interstitial H near the interface of amorphous Al2O3 on ZnO(11-20), 2.3 Å into the ZnO from interface 1, bonded to 1 O at charge +1, bonded to 2 Zn at charge -1 by HISS (remark: one site in one model; the same calculation in HSE06 missed its lab check) → effective electron correlation energy, U_eff, of the defect in charge state 0 -3.96 eV
Al(C2H5)3* → Al(C2H5)2* + C2H5* step on Al-terminated Al3Ta(110) already holding 5.0 C2H5* per nm², slab area 1.4 × 10⁻¹⁴ cm² per cell by RPBE//rev-vdW-DF2 (remark: it may split as it lands; the layer rearranges into a higher form than its reference, and a lower one may exist; no saddle, and the path may rise further; the reactant is unbound in this method, so this means little) → activation energy along the proposed path, from the adsorbed reactant 4.06 eV
the first transition state in the aqueous cleavage of the Ge-Ge bond of GeH3-GeH3 (a cluster model of germanium) by water (helped by H3PO4), 3 further explicit waters, etchant at 1 mol/L, direct path with no adduct; at this point: Ge-O forms, Ge-Ge breaks and H transfer by B3LYP-D4/C-PCM → distance between the central Ge and the leaving Ge 3.275 Å, abs(ν_imag) 47 cm^-1, length of the forming Ge–O bond 1.907 Å, angle between the forming bond and the leaving-group bond 173 deg
first intermediate in the aqueous cleavage of the Si-O bond of SiF3-OSiH3 (a cluster model of SiO2) by water, no further explicit waters, etchant at 1 mol/L, associative path; at this point: adduct by ωB97M-V/SMD//B3LYP-D4 → Wiberg bond order (WBO) of the silicon–oxygen bond to the leaving group 0.73, q_IAO(central Si) 2.06 e, net atomic charge of the leaving O from IAO population analysis -1.03 e
CH3CH2O adsorbed on Mo(110) precovered with 2.9 (CH3)3CN per nm², 1.75 nm² cell by optB88-vdW//rev-vdW-DF2 (remark: the same calculation in rev-vdW-DF2 missed its lab check on clean surfaces) → ΔE_form with CH4, H2O and H2 gases as the energy reference 0.14 eV
Si at the Σ13 (510)[001] symmetric tilt grain boundary in fcc Al, one solute atom per 1.22 nm² by GGA-PBEsol (remark: only its sign in r2SCAN was checked against measurements) → effect of solute on work of separation, per solute atom, Rice-Wang (positive = cohesion-enhancing, negative = embrittling), ground-state solute site on either fracture surface 0.00 eV
Mn on free-standing pristine 1L 1H-WSe2 under +6% biaxial strain (tensile) by rev-vdW-DF2 on r²SCAN+rVV10 geometries (remark: not checked against measurements; a trap on the path costs more to leave; assumes that the spin changes freely) → cross-layer diffusion barrier starting at the landing site 0.14 eV
decomposition of surface-bound CHCCHCCHO to surface-bound CHCCHCCH and oxygen adatom on Rh(100) by rev-vdW-DF2 → dTS(C-O), breaking bond 2.07 Å, rigid-slab imaginary frequency at the first-order saddle point, given as a positive number 345 cm^-1, net QTAIM charge on the adsorbate in the transition state -1.12 e, ZPE correction to the forward barrier -0.07 eV
thermal ALD of Ir on Ir(100) using Ir(hfac)(CO)2 followed by H2O, doses: 10 Pa for 2 s then 100 Pa for 10 s, with 5 s purges, hfac: hexafluoroacetylacetonate by a mean-field microkinetic model on RPBE//rev-vdW-DF2 (worse than guessing on published processes) (remark: this model missed its lab check; the model has no sink for the precursor's carbon, so any that stays limits growth; self-limited growth) → net Ir growth per cycle at 200 °C 0.46 atoms/nm², net Ir growth per cycle at 300 °C 2.0 atoms/nm², net Ir growth per cycle at 400 °C 1.9 atoms/nm²
diamond cubic Si (Fd-3m), Au on Si's site next to Ga on Si's site, net spin 2 μB at charge 0 and 1 μB at charge -1 by DD-r²SCAN (remark: the spin is unsure; from an extrapolated curve; such barriers missed their lab check, and real ones can be far lower) → classical e⁻ capture barrier (CCD curve crossing, q_initial = 0) 0.23 eV, height of the crossing point above the initial-state minimum in the configuration coordinate diagram, hole capture at q = -1 0.75 eV
w-aluminium nitride, vanadium atom occupying an Al lattice site, charge +1, spin 1/2, about Cs symmetry, nucleus: N with 1 V at 1.87 Å and 3 Al at 1.92 to 1.96 Å, 1.87 Å from the atom with the most spin by DD-PBE0 on HSE06 geometries (remark: sensitive to the k-mesh) → ¹⁴N isotropic hyperfine coupling constant -4.11 MHz, dipolar hyperfine coupling T of ¹⁴N (A∥ = A_iso + 2T) 1.12 MHz, ¹⁴N nuclear quadrupole coupling constant 0.36 MHz, N↑ − N↓ in the atom's Voronoi cell -0.010 electrons
α-cristobalite SiO2(101) with a single-silanol density of 4.9 nm⁻², reaction O-SiCl3* + OH → O-SiCl2(OH)* + Cl (ligand's substitution by a radical; following O-H* + SiCl4 → O-SiCl3* + HCl; the grafted Si is bonded to one O of the surface), simulation box cross-sectional area: 1.63 nm2 by r²SCAN+rVV10 (remark: charges from the smooth valence density) → net Bader charge of the reacting Si at the TS 2.99 e, net Bader charge of the reacting Cl at the TS -0.60 e, net Bader charge of the reacting O at the TS -0.73 e
clean β-Ga2O3(010) slab, reacted AlMe2(OiPr) (split into C4H10AlO (on Ga and O) and CH3 (on Ga)), surface coverage 0.73 nm⁻² by r²SCAN on r²SCAN+rVV10 geometries (remark: the surface is metastable, as it has a lower form; other products may be lower) → vacuum-level shift upon adsorption (vs. the adsorbate-free surface) -0.39 eV
a-In–Ga–Zn–O with cation ratio In:Ga:Zn = 4:1:1, In atom (with a share of the trapped electrons; neighbours O at 2.10, 2.17, 2.24 and 2.29 Å; nearest metal In at 2.92 Å; 1.67 Å from the defect) at an O vacancy with one H 4.1 Å away (charge -1; as H on metal; the missing O was bonded to 3 In and 1 Ga; the metals nearest to the vacant site are In at 1.6 Å, In at 1.7 Å, In at 2.5 Å, In at 3.3 Å and In at 3.4 Å) by r²SCAN (remark: a learned potential made the glass; it may ionize in a larger cell; metals trap two of the electrons, and in HSE06 such forms are almost never as stable as charge +1) → sphere-projected s population difference for the same atom (defective minus defect-free) 0.10
wurtzite GaN(0001) film sandwiched between two V(110) electrodes under short-circuit boundary conditions, 8 cation monolayers thick, bcc vanadium strained to fit the film, single domain by LDA on r²SCAN+rVV10 geometries (remark: not checked against measurements; an interface reacted; a band edge is near the Fermi level in r2SCAN+rVV10, so carriers may spill into the film) → through-thickness electric field in the film (positive along P, negative against it) 5.7 MV/cm
interstitial boron in the subsurface region of TiN(100), 1.4 B nm⁻², minimum-energy subsurface site no deeper than 2.15 Å by rev-vdW-DF2 (remark: this method missed its lab check on pure metals) → energy change on absorbing one boron atom from BH3 gas, leaving 3/2 H2 in the gas phase (negative if energy is released) 2.77 eV, relative energy (on-surface boron taken as zero) 2.13 eV